* CaMnBi2 [P4/nmm], shear strain of +1.5% between the [110] and [001] directions: MACE-MPA-0 (machine-learned potential) (remark: not the ground state) total energy per atom referenced to zero strain 0.382 meV per atom, shearing stress (τ) 0.293 GPa
* monoclinic InGaO3 [C2/m], (010) in-plane biaxial strain of +4.5%, no out-of-plane cell relaxation: DFT-PBEsol total energy per atom referenced to zero strain 44.17 meV per atom, mean in-plane stress σ_∥ (positive = tensile) 11.92 GPa
* ordered NiSi0.25Ge0.75 [Pm], +2% biaxial strain parallel to (010): MACE-MPA-0 (machine-learned potential) total energy per atom referenced to zero strain 3.660 meV per atom, mean in-plane stress σ_∥ (positive = tensile) 2.208 GPa
* AlF3 [Pm-3m], +1% biaxial strain parallel to (001): DFT (r2SCAN) total energy per atom referenced to zero strain 2.034 meV per atom, mean in-plane stress σ_∥ (positive = tensile) 3.463 GPa
* Cu2MnGeS4 [Pmn2_1], shear strain of +1.5% between the [001] and [100] directions: SevenNet-l3i5 (machine-learned potential) total energy per atom referenced to zero strain 0.262 meV per atom, shearing stress (τ) 0.291 GPa
* bcc Ta, (001) in-plane biaxial strain of +1.5%, no out-of-plane cell relaxation: EAM (force field) total energy per atom referenced to zero strain 10.34 meV per atom, mean in-plane stress σ_∥ (positive = tensile) 5.922 GPa
* SnSi3CGe3 [Cm], +1.5% uniaxial strain along [010], other dimensions held: DFT-PBE total energy per atom referenced to zero strain 1.963 meV per atom, σ (uniaxial, tension positive) 2.152 GPa
* CoNi4Si10 [Immm], +2.4% biaxial strain parallel to (001): GFN1-xTB (tight binding) total energy per atom referenced to zero strain 6.756 meV per atom, mean in-plane stress σ_∥ (positive = tensile) 2.611 GPa